Co4B3 (C2/c, #15), under uniaxial strain of +1% in the [001] direction, other dimensions fixed; PBE; mean distance to the nearest neighbour: 1.971 Å; shortest distance from Co to its first shell of neighbours: 2.012 Å; longest distance from Co to its first shell of neighbours: 2.232 Å
Sn7Zn5 (I4mm, #107); PET-MAD-S 1.6 (machine-learned potential); formation energy: 0.20 eV per atom
MoWV2S8 (P-6m2, #187); LDA (remark: doubtful: it includes the strain energy of another functional's geometry); formation energy: -1.06 eV per atom
Al3GaPAs3 (Cm, #8), uniaxially strained by -0.8% along [010]; GFN1-xTB (tight binding); energy relative to the unstrained cell: 0.384 meV/atom; uniaxial stress, positive in tension: -0.693 GPa